| compound | space group | method | result |
|---|---|---|---|
| Ag<sub>2</sub>HgSiSe<sub>3</sub>S | #8 | r2SCAN+rVV10 | silver 4d occupation number per atom 9.8; occupied Ag 4d band center relative to the valence band maximum -3.39 eV; mercury 5d occupation number per atom 10; occupied Hg 5d band center relative to the valence band maximum -6.93 eV; silicon 3p occupation number per atom 2.2; selenium 4p occupation number per atom 4.7 |
| triclinic C7H16AgN3O4 | P-1 | r2SCAN+rVV10 | nitrogen 2p occupation number per atom 3.3; occupied N 2p band center relative to the valence band maximum -5.79 eV; hydrogen 1s occupation number per atom 0.7; occupied H 1s band center relative to the valence band maximum -5.35 eV |
| Cu<sub>2</sub>C<sub>3</sub>N<sub>3</sub>H<sub>5</sub>I<sub>2</sub> | #2 | r2SCAN+rVV10 | copper 3d occupation number per atom 9.8; occupied Cu 3d band center relative to the valence band maximum -1.44 eV; carbon 2p occupation number per atom 2.8; occupied C 2p band center relative to the valence band maximum -6.90 eV; nitrogen 2p occupation number per atom 2.7; occupied N 2p band center relative to the valence band maximum -6.28 eV |
| Ta<sub>5</sub>W<sub>4</sub>Rh | #123 | DFT-r2SCAN | tantalum 5d occupation number per atom 3.9; centroid of the occupied Ta 5d PDOS (E<sub>F</sub> = 0) -2.50 eV; tungsten 5d occupation number per atom 5.0; centroid of the occupied W 5d PDOS (E<sub>F</sub> = 0) -2.20 eV; rhodium 4d occupation number per atom 8.2; centroid of the occupied Rh 4d PDOS (E<sub>F</sub> = 0) -3.56 eV |
| C17H15BrO3S | P-1 | r2SCAN+rVV10 | sulfur 3p occupation number per atom 1.7; occupied S 3p band center relative to the valence band maximum -7.48 eV; bromine 4p occupation number per atom 5.0; occupied Br 4p band center relative to the valence band maximum -2.48 eV |
| Fe<sub>4</sub>Ru<sub>8</sub>Ga<sub>3</sub>Ge | #166 | DFT-r2SCAN | gallium 4p occupation number per atom 2.3; centroid of the occupied Ga 4p PDOS (E<sub>F</sub> = 0) -3.88 eV; germanium 4s occupation number per atom 1.3; centroid of the occupied Ge 4s PDOS (E<sub>F</sub> = 0) -9.99 eV; germanium 4p occupation number per atom 2.8; centroid of the occupied Ge 4p PDOS (E<sub>F</sub> = 0) -4.63 eV |
| Eu<sub>3</sub>O(OH)<sub>4</sub> | #164 | r2SCAN+rVV10 | europium 5d occupation number per atom 0.9; centroid of the occupied Eu 5d PDOS (E<sub>F</sub> = 0) -5.64 eV; europium 4f occupation number per atom 6.9; centroid of the occupied Eu 4f PDOS (E<sub>F</sub> = 0) -0.32 eV; oxygen 2p occupation number per atom 4.9; centroid of the occupied O 2p PDOS (E<sub>F</sub> = 0) -6.16 eV |
| MgTaNiIr | #216 | DFT-r2SCAN | tantalum 5d occupation number per atom 4.1; occupied Ta 5d band center relative to the valence band maximum -3.24 eV; nickel 3d occupation number per atom 8.8; occupied Ni 3d band center relative to the valence band maximum -2.51 eV; iridium 5d occupation number per atom 8.1; occupied Ir 5d band center relative to the valence band maximum -3.60 eV |
| SrSnVO5 | C2/c | r2SCAN+U | oxygen 2p occupation number per atom 5.0; occupied O 2p band center relative to the valence band maximum -4.19 eV |
| NaUGeO<sub>5</sub> | #15 | r2SCAN+U | uranium 6d occupation number per atom 1.6; occupied U 6d band center relative to the valence band maximum -3.95 eV; uranium 5f occupation number per atom 2.5; occupied U 5f band center relative to the valence band maximum -1.53 eV; germanium 4s occupation number per atom 0.6; occupied Ge 4s band center relative to the valence band maximum -7.94 eV |
| UTiF7 | P21 | r2SCAN+U | fluorine 2p occupation number per atom 5.5; occupied F 2p band center relative to the valence band maximum -5.68 eV |
| monoclinic La4AsNSe2 | No. 10 | r2SCAN+rVV10 | arsenic 4p occupation number per atom 3.6; centroid of the occupied As 4p PDOS (E<sub>F</sub> = 0) -2.52 eV; nitrogen 2p occupation number per atom 4.0; centroid of the occupied N 2p PDOS (E<sub>F</sub> = 0) -2.61 eV; selenium 4p occupation number per atom 4.5; centroid of the occupied Se 4p PDOS (E<sub>F</sub> = 0) -3.88 eV |
| Cu<sub>3</sub>Zn<sub>2</sub>Ga | #65 | DFT-r2SCAN | gallium 4p occupation number per atom 3.1; centroid of the occupied Ga 4p PDOS (E<sub>F</sub> = 0) -4.33 eV |
| Sr<sub>2</sub>Zn<sub>4</sub>Ga | #11 | DFT-r2SCAN | zinc 3d occupation number per atom 10; centroid of the occupied Zn 3d PDOS (E<sub>F</sub> = 0) -7.46 eV; gallium 4s occupation number per atom 1.7; centroid of the occupied Ga 4s PDOS (E<sub>F</sub> = 0) -6.05 eV; gallium 4p occupation number per atom 3.5; centroid of the occupied Ga 4p PDOS (E<sub>F</sub> = 0) -1.94 eV |
| NiCu<sub>5</sub>Ga<sub>2</sub> | #55 | DFT-r2SCAN | nickel 3d occupation number per atom 8.9; centroid of the occupied Ni 3d PDOS (E<sub>F</sub> = 0) -1.85 eV; copper 3d occupation number per atom 9.7; centroid of the occupied Cu 3d PDOS (E<sub>F</sub> = 0) -3.44 eV; gallium 4s occupation number per atom 1.3; centroid of the occupied Ga 4s PDOS (E<sub>F</sub> = 0) -7.30 eV |
| BaCuBi<sub>2</sub> | #63 | r2SCAN+rVV10 | bismuth 6p occupation number per atom 3.9; centroid of the occupied Bi 6p PDOS (E<sub>F</sub> = 0) -2.61 eV |
| Ba<sub>2</sub>MgZrSe<sub>5</sub> | #36 | r2SCAN+rVV10 | barium 5p occupation number per atom 6.0; occupied Ba 5p band center relative to the valence band maximum -12.24 eV; zirconium 4d occupation number per atom 2.6; selenium 4p occupation number per atom 5.1; occupied Se 4p band center relative to the valence band maximum -1.77 eV |
| K2SnF6·H2O | Fddd | DFT-r2SCAN | potassium 3p occupation number per atom 6.0; occupied K 3p band center relative to the valence band maximum -10.21 eV; tin 5s occupation number per atom 0.5; occupied Sn 5s band center relative to the valence band maximum -6.10 eV; tin 5p occupation number per atom 0.7; occupied Sn 5p band center relative to the valence band maximum -3.84 eV |
| La<sub>2</sub>RhGa<sub>2</sub> | #12 | DFT-r2SCAN | gallium 4s occupation number per atom 1.2; centroid of the occupied Ga 4s PDOS (E<sub>F</sub> = 0) -6.24 eV; gallium 4p occupation number per atom 2.1; centroid of the occupied Ga 4p PDOS (E<sub>F</sub> = 0) -1.87 eV |
| C6H20FeN14O8 | P-1 | r2SCAN+rVV10 | nitrogen 2p occupation number per atom 2.9; occupied N 2p band center relative to the valence band maximum -6.12 eV; hydrogen 1s occupation number per atom 0.4; occupied H 1s band center relative to the valence band maximum -9.52 eV |
| LaCu<sub>4</sub>Ge<sub>2</sub> | #65 | DFT-r2SCAN | lanthanum 5d occupation number per atom 2.3; centroid of the occupied La 5d PDOS (E<sub>F</sub> = 0) -2.60 eV; lanthanum 4f occupation number per atom 0.2; centroid of the occupied La 4f PDOS (E<sub>F</sub> = 0) -2.01 eV; copper 3d occupation number per atom 9.7; centroid of the occupied Cu 3d PDOS (E<sub>F</sub> = 0) -3.21 eV |
| Nb<sub>13</sub>Ru<sub>3</sub> | #38 | DFT-r2SCAN | niobium 4d occupation number per atom 4.2; centroid of the occupied Nb 4d PDOS (E<sub>F</sub> = 0) -2.01 eV; ruthenium 4d occupation number per atom 7.2; centroid of the occupied Ru 4d PDOS (E<sub>F</sub> = 0) -2.78 eV |
| Cs<sub>4</sub>U<sub>3</sub>Si<sub>4</sub>O<sub>17</sub> | #8 | r2SCAN+U | silicon 3p occupation number per atom 0.9; occupied Si 3p band center relative to the valence band maximum -6.25 eV; oxygen 2p occupation number per atom 4.9; occupied O 2p band center relative to the valence band maximum -4.44 eV |
| Ba<sub>2</sub>Sr<sub>5</sub>Ca<sub>6</sub> | #55 | DFT-r2SCAN | barium 5p occupation number per atom 6.0; centroid of the occupied Ba 5p PDOS (E<sub>F</sub> = 0) -14.71 eV |
| Ca<sub>2</sub>Ni<sub>4</sub>AsP<sub>3</sub> | #115 | DFT-r2SCAN | nickel 3d occupation number per atom 8.9; centroid of the occupied Ni 3d PDOS (E<sub>F</sub> = 0) -2.28 eV; arsenic 4s occupation number per atom 1.7; centroid of the occupied As 4s PDOS (E<sub>F</sub> = 0) -11.83 eV; arsenic 4p occupation number per atom 3.8; centroid of the occupied As 4p PDOS (E<sub>F</sub> = 0) -4.59 eV |
| Cu2UO2(AsO4)2 | C2/m | r2SCAN+U | copper 3d occupation number per atom 9.2; occupied Cu 3d band center relative to the valence band maximum -3.29 eV; uranium 6d occupation number per atom 1.7; occupied U 6d band center relative to the valence band maximum -3.19 eV; uranium 5f occupation number per atom 2.6; occupied U 5f band center relative to the valence band maximum -1.60 eV |
| SbTe<sub>3</sub> | #12 | r2SCAN+rVV10 | antimony 5s occupation number per atom 1.9; centroid of the occupied Sb 5s PDOS (E<sub>F</sub> = 0) -9.16 eV; antimony 5p occupation number per atom 3.1; centroid of the occupied Sb 5p PDOS (E<sub>F</sub> = 0) -3.37 eV; tellurium 5s occupation number per atom 1.9; centroid of the occupied Te 5s PDOS (E<sub>F</sub> = 0) -11.57 eV |
| ScFe<sub>2</sub>RuC | #123 | DFT-r2SCAN | scandium 3d occupation number per atom 1.8; centroid of the occupied Sc 3d PDOS (E<sub>F</sub> = 0) -2.10 eV; iron 3d occupation number per atom 6.7; centroid of the occupied Fe 3d PDOS (E<sub>F</sub> = 0) -2.26 eV; ruthenium 4d occupation number per atom 7.2; centroid of the occupied Ru 4d PDOS (E<sub>F</sub> = 0) -2.70 eV |
| SrGa<sub>2</sub>Te<sub>2</sub>Se<sub>2</sub> | #66 | r2SCAN+rVV10 | gallium 4s occupation number per atom 1.1; occupied Ga 4s band center relative to the valence band maximum -6.61 eV; gallium 4p occupation number per atom 1.8; tellurium 5s occupation number per atom 1.7; occupied Te 5s band center relative to the valence band maximum -10.42 eV; tellurium 5p occupation number per atom 4.5 |
| SrFePdP | #129 | DFT-r2SCAN | iron 3d occupation number per atom 6.8; centroid of the occupied Fe 3d PDOS (E<sub>F</sub> = 0) -2.93 eV; palladium 4d occupation number per atom 9.5; centroid of the occupied Pd 4d PDOS (E<sub>F</sub> = 0) -2.28 eV; phosphorus 3p occupation number per atom 4.3; centroid of the occupied P 3p PDOS (E<sub>F</sub> = 0) -3.95 eV |
| C<sub>8</sub>H<sub>5</sub>F | #4 | r2SCAN+rVV10 | carbon 2p occupation number per atom 2.8; occupied C 2p band center relative to the valence band maximum -4.15 eV; hydrogen 1s occupation number per atom 0.7; occupied H 1s band center relative to the valence band maximum -5.83 eV; fluorine 2p occupation number per atom 5.3; occupied F 2p band center relative to the valence band maximum -5.67 eV |
| MnNiZnGa | #216 | DFT-r2SCAN | manganese 3d occupation number per atom 5.7; centroid of the occupied Mn 3d PDOS (E<sub>F</sub> = 0) -3.42 eV; nickel 3d occupation number per atom 9.0; centroid of the occupied Ni 3d PDOS (E<sub>F</sub> = 0) -2.11 eV; zinc 3d occupation number per atom 9.9; centroid of the occupied Zn 3d PDOS (E<sub>F</sub> = 0) -7.90 eV |